Q: What does r²SCAN-D4//ωB97X-D3(BJ) give for the gas-phase dissociative electron attachment e⁻ + SiH3(CH2tBu) → SiH3 + CH2tBu⁻ (remark: not checked against measurements)?
A: The thermochemical threshold at 0 K is 3.33 eV.

Task: estimate the transition-state theory on ωB97M-V//r²SCAN+rVV10 with a CCSD(T) cluster correction result for the reaction N-H* + AlMe3 → N-AlMe2* + CH4 (first ligand exchange) on (0001) surface of β-Si₃N₄ covered by 6.0 NH₂ and 6.0 NH per nm² (slab model with a 1.50 nm² lateral cell) (remark: r2SCAN+rVV10 missed its lab check on barriers).
Answer: log₁₀ of the rate of crossing the barrier from the gas, per free site, in s⁻¹, at p = 1 Torr and T = 300 °C 0.3, log₁₀ of the rate of crossing the barrier from the gas, per free site, in s⁻¹, at p = 1 Torr and T = 400 °C 0.1, log10 of the rate constant in s⁻¹ from the adsorbed state at 100 °C -4.6, log10 of the rate constant in s⁻¹ from the adsorbed state at 200 °C -0.9, log10 of the rate constant in s⁻¹ from the adsorbed state at 300 °C 1.5 and log10 of the rate constant in s⁻¹ from the adsorbed state at 400 °C 3.1

Q: What does transition-state theory on ωB97M-V//r²SCAN+rVV10 give for the reaction C4H11O3Si* + H* → C4H10 + H2O3Si* at a full inhibitor layer of butyltrihydroxysilane (bound by Si(nBu)(OH)3 → SiC4H11O3* + H*; 2.8 per nm²) on SiOCH model surface of methylated a-SiO₂ (2.8 Si-CH₃/nm², 1.4 OH/nm²) (1.45 nm² of surface per supercell) (remark: r2SCAN+rVV10 missed its lab check on layers' densities and losses; one patch of a glass that a learned potential made; the slab may have a lower form)?
A: The log10 of the net rate per site in s⁻¹ at 150 °C, ignoring competing reactions is -17.4, the log10 of the net rate per site in s⁻¹ at 250 °C, ignoring competing reactions is -11.6, the log10 of the net rate per site in s⁻¹ at 350 °C, ignoring competing reactions is -7.7 and the log10 of the net rate per site in s⁻¹ at 450 °C, ignoring competing reactions is -4.9.

Q: What does ωB97M-V/SMD//B3LYP-D4 give for the oxidation of the Ge–Si bond in the SiGe cluster model GeHF₂-SiH₃ by H₂O₂ in aqueous solution (microsolvated by 3 additional H2O, c(etchant) = 1 mol/L, oxidation in multiple steps) (remark: this method missed its lab check; ωB97M-V's barriers for Ge and SiGe are far above those from measured etch rates)?
A: The electronic part (gas phase) of the Gibbs activation barrier at 25 °C is -25.5 kJ mol⁻¹, the continuum solvation contribution to ΔG‡ at 25 °C is 52.3 kJ mol⁻¹, the ZPE contribution to ΔG‡ at 25 °C is 3.6 kJ mol⁻¹, the thermal enthalpy contribution to the Gibbs free energy of activation at 25 °C is -3.4 kJ mol⁻¹ and the entropic contribution (−TΔS‡) to the Gibbs free energy of activation at 25 °C is 58.4 kJ mol⁻¹.

Task: estimate the r²SCAN ΔSCF result for an O atom (of a hydroxyl; neighbours Zn at 1.94 Å (which has 4 O), In at 2.06 Å (3 O); H at 1.015 Å; 1.01 Å from the defect) at interstitial H (charge -1; as a hydroxyl; nearest metals Zn at 2.2 Å, Zn at 2.3 Å, In at 2.5 Å, Zn at 2.7 Å and Zn at 2.9 Å) in amorphous In-Ga-Zn oxide (In:Ga:Zn = 1:1:4) (remark: a learned potential made the glass; metals trap two of the electrons, and in HSE06 such forms are almost never as stable as charge +1; includes a lasting rearrangement of the glass; without the cell's charged background, about 0.2 eV higher per unit of positive charge).
Answer: O 1s binding energy relative to the average for oxygen in the defect-free film 0.51 eV

Q: What does ωB97M-V/SMD//B3LYP-D4 with no outer waters give for [Hf(HPO₄)(OH)₃(H₂O)₂]⁻ in aqueous solution (distorted octahedral, singlet, ligand bound by 1 phosphoryl O, protonated at phosphoryl O; ligand, in any protonation state: phosphate)?
A: The Wiberg bond order from Hf to the ligand's phosphoryl O is 0.57, the lowest Wiberg index between hafnium and a hydroxo ligand is 0.80, the WBI_max(Hf–OH) is 0.83, the smallest Wiberg bond order among the Hf–OH2 bonds is 0.31 and the maximum hafnium–water bond order (Wiberg) is 0.32.

Task: estimate the r²SCAN+rVV10 result for the reaction Zn(NMe2)* + F* → Zn vacancy + ZnF(NMe2)(g) at a top Zn atom (originally bonded to 5 F) on (110) facet of ZnF₂ (periodic surface cell, 1.65 nm² in area) (remark: not checked against measurements).
Answer: E_des of the etch product 3.63 eV

Q: What does B2GP-PLYP-D3(BJ)//ωB97X-D3(BJ) give for the electron-impact fragmentation of PtBr(CO) gas into the cation Pt(CO)⁺ and the atomic anion Br⁻ (remark: not checked against measurements)?
A: The thermochemical threshold at 0 K is 8.63 eV.

Task: estimate the PBEsol ΔSCF on r²SCAN+rVV10 geometries result for an N atom (in C2H6HfN; bonded to 2 C and Hf) of the adsorbed product of the step O-H* + (O)2Hf(NMe2)2* → (O)3Hf(NMe2)* + HNMe2 (earlier: Hf(NMe2)4 binds at O-H and loses NMe2 as HNMe2, then the grafted group loses NMe2 as HNMe2 to another O-H) on hydroxylated monoclinic HfO₂(1̄11) surface (2.3 terminal OH/nm², 2.3 bridging OH/nm²) (coverage 0.76 × 10¹⁴ cm⁻²) (remark: not checked against measurements; the product may have lower forms).
Answer: N 1s ΔBE (ref.: N bound to 2 C and 1 Hf in gaseous Hf[N(CH3)2]4) -0.51 eV

Q: What does rev-vdW-DF2//r²SCAN+rVV10 give for the etch step (*Ge)2(*SiH)SiH + H(g) → (*Ge)(*SiH)SiH2 + *Ge• (H• breaking the Si-Ge back bond, from the Si side; Ge in place of two of the site's Si neighbours) on (2×1)-reconstructed Si(100) carrying one H on every dimer atom (periodic surface cell, 1.18 nm² in area) (remark: not checked against measurements)?
A: The E(product) − E(separated reactants) is -1.29 eV.

Q: What does RPBE on PBEsol geometries give for Ta on Ir's site at the 1/2⟨110⟩ 60° dislocation in Ir (space group Fm-3m) (Burgers vector 1/2⟨110⟩, line along ⟨110⟩, glide plane (111), one defect per 8.1 Å of line) (remark: the same calculation in r2SCAN missed its lab check in other metals)?
A: The segregation energy to the dislocation, sign chosen so that positive means attraction is 0.50 eV.

Q: What does r²SCAN on r²SCAN+rVV10 geometries give for the reaction Si-C + H2O → Si-OH + H-C of one molecule with one Si-C bond in amorphous SiOCN containing 11 atomic percent hydrogen (modeled as Si₄₀O₄₀N₁₈C₁₀H₁₄) (for one 1.88 Å bond taken as typical, with C (coordinated to 2 H and 2 Si, at 106°, 106° and 129° to the bond) displaced from the attacked Si (coordinated to 2 O, 1 N and 1 C)) (remark: not checked against measurements; the glass is a bond-switching model)?
A: The encounter complex energy relative to the infinitely separated molecule and glass is -0.22 eV.

Q: What does scalar-relativistic r²SCAN give for a pair of neutral Rb and Tc atoms in vacuum (best candidate found for the electronic ground state)?
A: The relative energy E_rel of the second-lowest vs. the lowest electronic configuration found at 0.3 Å is 0.86 eV, the relative energy E_rel of the second-lowest vs. the lowest electronic configuration found at 0.4 Å is 0.73 eV, the relative energy E_rel of the second-lowest vs. the lowest electronic configuration found at 1 Å is 0.04 eV, the relative energy E_rel of the second-lowest vs. the lowest electronic configuration found at 1.1 Å is 0.66 eV, the relative energy E_rel of the second-lowest vs. the lowest electronic configuration found at 1.3 Å is 0.42 eV and the relative energy E_rel of the second-lowest vs. the lowest electronic configuration found at 1.4 Å is 0.04 eV.

Q: What does r²SCAN+rVV10 give for bis(ethylcyclopentadienyl)ruthenium adsorbed on a full inhibitor layer of 1,2,4-triazole (bound by triazole → C2H2N3* + ½ H2; 5.6 per nm²), less one molecule per cell, on bare TiN(100) (1.78 nm² cell)?
A: The shortest distance from the molecule's H to an inhibitor's N is 2.47 angstrom, the z(Ru, precursor) − z(top heavy atom, undisturbed layer) is 2.9 angstrom and the Bader charge of the adsorbate is 0.29 e.

Q: What does ωB97M-V//ωB97X-D3(BJ) give for the gas-phase dissociative electron attachment e⁻ + WOCl4(OMe2) → WOCl4⁻ + Me2O (remark: not checked against measurements)?
A: The thermochemical threshold at 0 K is -3.10 eV.

Q: What does r²SCAN + Kubo-Greenwood on PBEsol geometries give for randomly distributed substitutional Cl on C sites in tantalum monocarbide (TaC) (space group Fm3̄m) (2.9 defects per 100 lattice sites, i.e. 6% of the C sublattice, static lattice, directionally averaged) (remark: not checked against measurements)?
A: The residual (zero-temperature) resistivity is 43.6 μΩ cm and the concentration-normalised residual resistivity of the defects is 15 μΩ cm per % of sites.

Q: What does ωB97X-D3(BJ) give for gaseous GaF3(PMe3) (name: trifluoro(trimethylphosphine)gallium)?
A: The Hirshfeld charge of the gallium atom is 0.51 e, the charge on each fluorine atom by Hirshfeld partitioning is -0.34 e and the Hirshfeld charge on the trimethylphosphine ligand is 0.51 e.

Task: estimate the HSE06 on r²SCAN geometries result for a Zn atom (neighbours O at 1.93, 1.93, 1.95 and 2.17 Å; nearest metal Ga at 2.85 Å; 2.53 Å from the defect) at interstitial H (charge +1; as a hydroxyl; nearest metals Ga at 2.5 Å, Zn at 2.5 Å, Zn at 2.9 Å, In at 3.1 Å and In at 3.4 Å) in low-density amorphous InGaZnO₄ (5.24 g/cm³) (remark: such values missed their lab check; a learned potential made the glass).
Answer: ⁶⁷Zn NMR quadrupolar coupling parameter C_Q 26.2 MHz and EFG asymmetry parameter η 0.18

Q: What does B3LYP-D4/C-PCM give for the second TS in the Si-O bond-breaking reaction of the SiO₂ model cluster Si(OH)₂F-OSiH₃ with OH⁻(aq) (2 further explicit waters, etchant at 1 mol/L, associative path; at this point: Si-O breaks)?
A: The Si-O bond distance (bond to the leaving group) is 2.378 angstrom and the magnitude of the imaginary vibrational frequency is 99 cm-1.

Task: estimate the RPBE result for C15 LuAl₂ (remark: not checked against measurements).
Answer: electron-phonon coupling constant λ 0.365, transport lambda from the Eliashberg transport spectral function, 2∫α²_trF(ω)/ω dω 0.379 and logarithmic mean phonon energy, ω_log 18.5 meV

Task: estimate the r²SCAN+rVV10 result for a surface Mo atom (bonded to 10 Mo, and to N of the adsorbate; 0.1 Å above the adsorbate-free surface's top heavy atom; one of 3 alike) beside intact adsorbed benzotriazole on bare (110)-oriented molybdenum surface (coverage 0.89 × 10¹⁴ cm⁻²).
Answer: smallest bond length d(Mo–Mo) 2.62 angstrom, upper end of the Mo–Mo bond-length range 3.19 angstrom and substrate–adsorbate bond distance d(Mo–N) 2.22 angstrom

Q: What does LDA give for w-GaN:B with B at 4.17% of cation sites ((0001) film, +3% biaxial strain, one Ga₄₆B₂N₄₈ SQS) (remark: the same calculation in r2SCAN+rVV10 missed its lab check)?
A: The ε_∞,⊥ is 5.95 and the high-frequency relative permittivity ε_∞ along c is 5.88.

Task: estimate the r²SCAN result for an O atom (bonded to 3 Ga; to 1 In and 3 Ga without the defect; 2.65 Å from the defect) at an O vacancy (charge 0; the missing O was bonded to 1 In and 3 Ga; nearest metals In at 1.8 Å, Ga at 1.9 Å, Ga at 2.3 Å, Ga at 2.3 Å and Ga at 3.2 Å) in amorphous InGaO_x (In/Ga = 1/2) (remark: not checked against measurements; a learned potential made the glass; with the core hole its sign may differ).
Answer: initial-state ΔBE(O 1s) vs. the O mean in the defect-free film 0.30 eV and initial-state oxygen 1s core-electron binding energy minus that of the same atom without the defect -0.04 eV

Q: What does ωB97X-D3(BJ) give for the gas-phase reaction Hf(N(CH3)2)3Cp + cyclo[NHSiH2NHSiH2] → Hf(cyclo[NSiH2NHSiH2])(N(CH3)2)3 + CpH (second reactant: a molecular model of a silazane ring of two Si; surface modeled: silicon nitride) (remark: a structure keeps a stray imaginary mode)?
A: The reaction entropy ΔS_r (298 K, 1 bar) is 29.1 J/(mol K) and the ΔZPE_rxn is -4.4 kJ mol⁻¹.